Computed values

1. CoNi7Si8 (P-1): r2SCAN per-axis rms displacement of Co atoms from equilibrium at 0 K 0.037 angstrom, per-axis rms displacement of Ni atoms from equilibrium at 0 K 0.039 angstrom, per-axis rms displacement of Si atoms from equilibrium at 0 K 0.046 angstrom